amorphous mixed oxide of indium, gallium and zinc in the atomic proportions 1:1:2, Zn atom (bonded to 4 O; 3.40 Å from the defect) at an O vacancy (charge +2; the missing O was bonded to 2 In and 1 Ga; nearest metals In at 2.2 Å, Ga at 2.5 Å, In at 2.5 Å, Zn at 3.4 Å and In at 3.9 Å)
functional: HSE06 on r2SCAN geometries
remark: such values missed their lab check; a learned potential made the glass; includes a lasting rearrangement of the glass
⁶⁷Zn quadrupole coupling C_Q (eQV_zz/h): 20.0 MHz

melt-quenched amorphous InGaZnO4 (quench rate 270 K/ps), Zn atom (bonded to 4 O; 3.75 Å from the defect) at interstitial H (charge -1; as H on metal; nearest metals In at 1.9 Å, In at 1.9 Å, Zn at 2.9 Å, Ga at 3.1 Å and Zn at 3.7 Å)
functional: DFT-r2SCAN
remark: such values missed their lab check; a learned potential made the glass; usually not the lowest form at this charge
⁶⁷Zn quadrupole coupling C_Q (eQV_zz/h): 25.2 MHz
quadrupolar asymmetry parameter ηQ: 0.44

amorphous In-Zn-O with In:Zn = 1:3, Zn atom (bonded to 4 O; 3.23 Å from the defect) at an O vacancy (charge 0; the missing O was bonded to 2 In and 2 Zn; nearest metals In at 1.7 Å, Zn at 2.3 Å, In at 2.5 Å, Zn at 2.6 Å and Zn at 3.1 Å)
functional: HSE06 on r2SCAN geometries
remark: such values missed their lab check; a learned potential made the glass; it may ionize in a larger cell; includes a lasting rearrangement of the glass
⁶⁷Zn quadrupole coupling C_Q (eQV_zz/h): 23.3 MHz

amorphous mixed oxide of indium, gallium and zinc in the atomic proportions 2:1:1, Zn atom (bonded to 4 O at 1.92 to 2.10 Å), defect-free, quenched sample 1
functional: HSE06 on r2SCAN geometries
remark: such values missed their lab check; a learned potential made the glass
⁶⁷Zn quadrupole coupling C_Q (eQV_zz/h): -24.8 MHz

amorphous mixed oxide of indium, gallium and zinc in the atomic proportions 2:3:1, Zn atom (bonded to 5 O; to 4 O without the defect; 3.56 Å from the defect) at interstitial H (charge -1; as a hydroxyl; nearest metals Ga at 2.4 Å, In at 2.6 Å, Ga at 2.6 Å, In at 3.0 Å and Zn at 3.1 Å)
functional: LAK on r2SCAN geometries
remark: such values missed their lab check; a learned potential made the glass; metals trap two of the electrons, and in HSE06 such forms are almost never as stable as charge +1
⁶⁷Zn quadrupole coupling C_Q (eQV_zz/h): 14.9 MHz

amorphous In-Zn-O with In:Zn = 2:1, Zn atom (bonded to 4 O at 1.90 to 2.14 Å), defect-free, quenched sample 1
functional: HSE06 on r2SCAN geometries
remark: such values missed their lab check; a learned potential made the glass
⁶⁷Zn quadrupole coupling C_Q (eQV_zz/h): -26.3 MHz

amorphous Ga-Zn-O with Ga:Zn = 1:5, Zn atom (bonded to 4 O at 1.95 to 2.12 Å), defect-free, quenched sample 2
functional: LAK on r2SCAN geometries
remark: such values missed their lab check; a learned potential made the glass
⁶⁷Zn quadrupole coupling C_Q (eQV_zz/h): -19.7 MHz

amorphous mixed oxide of indium, gallium and zinc in the atomic proportions 4:1:1, Zn atom (neighbours O at 1.96, 2.04 and 2.04 Å; H at 1.75 Å; nearest metal In at 3.01 Å; 1.75 Å from the defect) at an O vacancy holding two H (charge 0; as two H on metals; the missing O was bonded to 2 In, 1 Ga and 1 Zn; nearest metals Ga at 2.0 Å, In at 2.4 Å, Zn at 2.4 Å, In at 2.5 Å and In at 3.2 Å)
functional: LAK on r2SCAN geometries
remark: such values missed their lab check; a learned potential made the glass
⁶⁷Zn quadrupole coupling C_Q (eQV_zz/h): -16.6 MHz
quadrupolar asymmetry parameter ηQ: 0.70

amorphous Ga-Zn oxide (Ga:Zn = 1:1), Zn atom (bonded to 4 O; 3.46 Å from the defect) at interstitial H (charge -1; as a hydroxyl; nearest metals Ga at 2.4 Å, Zn at 2.4 Å, Zn at 2.7 Å, Zn at 3.1 Å and Zn at 3.2 Å)
functional: DFT-r2SCAN
remark: such values missed their lab check; a learned potential made the glass; metals trap two of the electrons, and in HSE06 such forms are almost never as stable as charge +1; includes a lasting rearrangement of the glass
⁶⁷Zn quadrupole coupling C_Q (eQV_zz/h): 28.1 MHz
quadrupolar asymmetry parameter ηQ: 0.60

amorphous In-Zn oxide (In:Zn = 1:1), Zn atom (bonded to 5 O; 3.81 Å from the defect) at an O vacancy holding one H (charge +1; as H on metal; the missing O was bonded to 3 In and 1 Zn; nearest metals Zn at 1.9 Å, In at 2.2 Å, In at 2.6 Å, In at 2.7 Å and Zn at 2.7 Å)
functional: LAK on r2SCAN geometries
remark: such values missed their lab check; a learned potential made the glass
⁶⁷Zn quadrupole coupling C_Q (eQV_zz/h): 18.2 MHz

amorphous mixed oxide of indium, gallium and zinc in the atomic proportions 1:1:4, Zn atom (bonded to 4 O; 2.55 Å from the defect) at an O vacancy holding two H (charge +2; as one H on metal and a hydroxyl; the missing O was bonded to 1 Ga and 2 Zn; nearest metals Ga at 1.8 Å, Zn at 1.9 Å, Zn at 2.9 Å, Ga at 3.3 Å and Zn at 3.4 Å)
functional: DFT-r2SCAN
remark: such values missed their lab check; a learned potential made the glass; the sign means little, as η is near 1
⁶⁷Zn quadrupole coupling C_Q (eQV_zz/h): -17.5 MHz
quadrupolar asymmetry parameter ηQ: 0.91

amorphous In-Ga-Zn oxide (In:Ga:Zn = 5:1:6), Zn atom (bonded to 4 O at 1.90 to 2.06 Å) (the lower in coupling of 2 such), defect-free, quenched sample 2
functional: r2SCAN with semicore states
remark: such values missed their lab check; a learned potential made the glass
⁶⁷Zn quadrupole coupling C_Q (eQV_zz/h): -14.9 MHz

amorphous mixed oxide of indium, gallium and zinc in the atomic proportions 5:1:3, Zn atom (bonded to 4 O; to 5 O without the defect; 2.26 Å from the defect) at an O vacancy holding two H (charge +2; as one H on metal and a hydroxyl; the missing O was bonded to 2 In and 1 Zn; nearest metals In at 2.0 Å, In at 2.1 Å, Zn at 2.3 Å, In at 3.2 Å and Zn at 3.3 Å)
functional: LAK on r2SCAN geometries
remark: such values missed their lab check; a learned potential made the glass
⁶⁷Zn quadrupole coupling C_Q (eQV_zz/h): -27.6 MHz

amorphous mixed oxide of indium, gallium and zinc in the atomic proportions 1:3:6, Zn atom (bonded to 4 O at 1.92 to 2.03 Å), defect-free, quenched sample 2
functional: LAK on r2SCAN geometries
remark: such values missed their lab check; a learned potential made the glass
⁶⁷Zn quadrupole coupling C_Q (eQV_zz/h): -16.7 MHz

amorphous In-Zn-O with In:Zn = 1:5, Zn atom (bonded to 4 O at 1.94 to 1.98 Å) (the higher in coupling of 2 such), defect-free, quenched sample 1
functional: LAK on r2SCAN geometries
remark: such values missed their lab check; a learned potential made the glass
⁶⁷Zn quadrupole coupling C_Q (eQV_zz/h): 11.9 MHz

amorphous In-Ga-Zn oxide (In:Ga:Zn = 2:2:1), Zn atom (bonded to 4 O at 1.92 to 2.17 Å), defect-free, quenched sample 4
functional: LAK on r2SCAN geometries
remark: such values missed their lab check; a learned potential made the glass
⁶⁷Zn quadrupole coupling C_Q (eQV_zz/h): 24.5 MHz

amorphous mixed oxide of indium, gallium and zinc in the atomic proportions 1:2:1, Zn atom (bonded to 4 O; 3.98 Å from the defect) at an O vacancy (charge +2; the missing O was bonded to 3 Ga; nearest metals Ga at 2.5 Å, Ga at 2.6 Å, Ga at 2.8 Å, Zn at 3.5 Å and Ga at 3.6 Å)
functional: DFT-r2SCAN
remark: such values missed their lab check; a learned potential made the glass; includes a lasting rearrangement of the glass
⁶⁷Zn quadrupole coupling C_Q (eQV_zz/h): -17.4 MHz
quadrupolar asymmetry parameter ηQ: 0.78

amorphous In-Ga-Zn oxide (In:Ga:Zn = 10:1:1), Zn atom (bonded to 4 O; 3.66 Å from the defect) at interstitial H (charge +1; as a hydroxyl; nearest metals Zn at 2.2 Å, In at 2.5 Å, In at 2.6 Å, In at 2.7 Å and In at 2.9 Å)
functional: LAK on r2SCAN geometries
remark: such values missed their lab check; a learned potential made the glass
⁶⁷Zn quadrupole coupling C_Q (eQV_zz/h): -21.8 MHz

amorphous In-Zn-O with In:Zn = 1:2, Zn atom (bonded to 4 O at 1.97 to 2.04 Å) (the higher in coupling of 2 such), defect-free, quenched sample 2
functional: HSE06 on r2SCAN geometries
remark: such values missed their lab check; a learned potential made the glass
⁶⁷Zn quadrupole coupling C_Q (eQV_zz/h): 10.5 MHz

amorphous Ga-Zn-O with Ga:Zn = 1:2, Zn atom (bonded to 4 O; 2.35 Å from the defect) at interstitial H (charge -1; as a hydroxyl; nearest metals Ga at 2.3 Å, Zn at 2.4 Å, Ga at 2.7 Å, Ga at 2.8 Å and Zn at 2.9 Å)
functional: DFT-r2SCAN
remark: such values missed their lab check; a learned potential made the glass; metals trap two of the electrons, and in HSE06 such forms are almost never as stable as charge +1
⁶⁷Zn quadrupole coupling C_Q (eQV_zz/h): -17.0 MHz
quadrupolar asymmetry parameter ηQ: 0.81

amorphous mixed oxide of indium, gallium and zinc in the atomic proportions 3:1:2, Zn atom (bonded to 4 O; 3.95 Å from the defect) at interstitial H (charge -1; as a hydroxyl; nearest metals Zn at 2.5 Å, Ga at 2.9 Å, In at 2.9 Å, Ga at 2.9 Å and In at 3.0 Å)
functional: HSE06 on r2SCAN geometries
remark: such values missed their lab check; a learned potential made the glass; it may ionize in a larger cell; metals trap two of the electrons, and in HSE06 such forms are almost never as stable as charge +1; the sign means little, as η is near 1
⁶⁷Zn quadrupole coupling C_Q (eQV_zz/h): 14.0 MHz

amorphous mixed oxide of indium, gallium and zinc in the atomic proportions 2:1:2, Zn atom (bonded to 4 O; 3.61 Å from the defect) at an O vacancy holding one H (charge -1; as H on metal; the missing O was bonded to 3 In; nearest metals In at 2.1 Å, In at 2.1 Å, In at 2.2 Å, Ga at 3.3 Å and In at 3.3 Å)
functional: DFT-r2SCAN
remark: such values missed their lab check; a learned potential made the glass; metals trap two of the electrons, and in HSE06 such forms are almost never as stable as charge +1; the sign means little, as η is near 1
⁶⁷Zn quadrupole coupling C_Q (eQV_zz/h): 25.3 MHz
quadrupolar asymmetry parameter ηQ: 0.91

amorphous In-Ga-Zn oxide (In:Ga:Zn = 2:1:3), Zn atom (bonded to 4 O; 2.92 Å from the defect) at interstitial H (charge +1; as a hydroxyl; nearest metals Zn at 2.3 Å, Zn at 2.3 Å, Zn at 2.7 Å, Zn at 2.7 Å and Ga at 2.8 Å)
functional: LAK on r2SCAN geometries
remark: such values missed their lab check; a learned potential made the glass
⁶⁷Zn quadrupole coupling C_Q (eQV_zz/h): -17.9 MHz

amorphous mixed oxide of indium, gallium and zinc in the atomic proportions 3:1:1, Zn atom (bonded to 5 O at 1.91 to 2.25 Å), defect-free, quenched sample 4
functional: r2SCAN with semicore states
remark: such values missed their lab check; a learned potential made the glass; the sign means little, as η is near 1
⁶⁷Zn quadrupole coupling C_Q (eQV_zz/h): 17.6 MHz